DFT results

When the (100) surface plane of mercury zinc telluride (Hg3Zn2Te5) (Imm2) (6.7 Å slab) is calculated with optB88-vdW, the valence band maximum below the vacuum level is 5.1 eV.
When Sn4SeS3 (P1) is calculated with rev-vdW-DF2, the formation enthalpy is -0.6 eV/atom.
When Hf4ZrCN4 (I4mm) is calculated with r2SCAN meta-GGA, the lattice parameter a is 3.224 Å and the c-axis length is 22.83 Å.
When the (11-20) surface of KNCO (R3m) (8.3 Å film) is calculated with HISS, the valence band maximum below the vacuum level is 7.2 eV.
We ran HSE06 hybrid DFT on the (110) surface plane of Rh2Sn intermetallic (Pnma) (5.0 Å slab) and found that its work function is 4.5 eV.
We ran DFT-LDA on alpha-tungsten diphosphide and found that its electronic DOS in a window of about ±0.4 eV centered on the Fermi energy is 0.326 states/eV per atom.
When the (10-11) surface plane of copper silicide (Cu3Si2) (R-3m) (6.9 Å slab) is calculated with vdW-DF-C09, the electronic DOS in a window of about ±0.2 eV centered on the Fermi energy is 0.352 states/eV per atom.
When GaAl5SbAs5 (Pmm2) is calculated with MACE-MPA-0 (machine-learned potential), the volume per atom is 24 Å3/atom.
When the (311) surface of Cu3Sn (Pm-3m) (10.3 Å film) is calculated with r2SCAN meta-GGA, the specific surface energy is 1.1 J m-2.
When a neutral vacant Au site (site 3 of 3) in strontium magnesium gold germanide (Sr2MgAu4Ge3) (P-4m2) (30-atom cell, μ_i = μ_i(pure element)) is calculated with r²SCAN+rVV10, the ΔE_f is 1.5 eV.
When zirconium titanium nitride (Zr2TiN) (Immm) is calculated with BEEF-vdW, the electronic DOS in a window of about ±0.2 eV centered on the Fermi energy is 0.798 states/eV per atom and the mean Fermi velocity ⟨v_F⟩ is 2.790 10⁵ m/s.
When the (110) surface plane of In3Ga2Sn2 intermetallic (C2/m) (9.1 Å slab) is calculated with OFR2 (remark: doubtful: it includes the strain energy of another functional's geometry), the specific surface energy is 0.4 J m-2.
We ran LAK on the (010) surface plane of AgBi2S3Cl (P2_1/m) (4.0 Å slab) and found that its valence band maximum below the vacuum level is 5.6 eV.
We ran r2SCAN meta-GGA on Cd at the Pb position in PbO2 (plumbic oxide) (Pnma) (sublattice concentration 1/8) and found that its lattice parameter a is 8.084 Å, its unit-cell edge length b is 3.520 Å, its c-axis length is 5.602 Å, its average nearest-neighbor distance at the 7-coordinate dopant site is 2.310 Å and its per-atom volume change ΔV/V_0 is -0.379 %.
When a neutral vacant In site (site 1 of 2) in In2S3 (diindium trisulfide) (Fddd) (simulation box of 40 atoms) is calculated with B3PW91, the net spin magnetic moment per cell is 3 Bohr magnetons and the max. atomic spin moment m_s is 0.455 Bohr magnetons.
We ran HLE16 on the (010) surface plane of potassium tin hydride (KSnH) (P2_1/m) (13.7 Å slab) and found that its theoretical lowest direct bandgap is 0.446 eV.
We ran r²SCAN+rVV10 on a neutral Ni-on-Si antisite defect in magnesium nickel silicide (Mg2Ni3Si) (R-3m) (simulation box of 24 atoms) and found that its electronic DOS in a window of about ±0.4 eV centered on the Fermi energy is 0.590 states/eV per atom.
When Zn6S5Se (C2) is calculated with HSE06 hybrid DFT, the lattice parameter a is 12.23 Å, the unit-cell edge length b is 5.470 Å, the c-axis length is 7.737 Å, the density is 4.271 g cm⁻³, the mean NN distance is 2.357 Å and the lattice parameter β (conventional cell) is 108.4 °.
When a neutral Ta-on-Nb antisite defect (site 4 of 5) in TaNb5As2P4 (Cm) (simulation box of 36 atoms) is calculated with r²SCAN+SOC, the electronic DOS in a window of about ±0.4 eV centered on the Fermi energy is 0.214 states/eV per atom.
We ran WC on the (010) surface plane of magnesium cadmium zinc telluride (MgCdZn3Te5) (Imm2) (8.8 Å slab) (remark: doubtful: it includes the strain energy of another functional's geometry) and found that its specific surface energy is 0.4 J m-2.
When the (110) surface plane of Zn2PAt (I-42d) (6.3 Å slab) is calculated with HSE06 hybrid DFT, the theoretical lowest direct bandgap is 2.953 eV.
We ran DSH on a neutral vacant Si site in AgAlSiTe4 (I-4) (simulation box of 35 atoms) and found that its theoretical maximum gap around the Fermi energy is 1.854 eV and its theoretical occupied-unoccupied gap is 1.854 eV.
We ran HSE06 hybrid DFT on the (11-20) surface plane of PtAg2Cu4 intermetallic (R3m) (4.1 Å slab) and found that its theoretical electronic band gap is 0.0 eV.
We ran r2SCAN meta-GGA on Cd at the Al position in NbNi2Al intermetallic (P6_3/mmc) (sublattice concentration 1/8) and found that its substitution energy E_sub is 2.0 eV.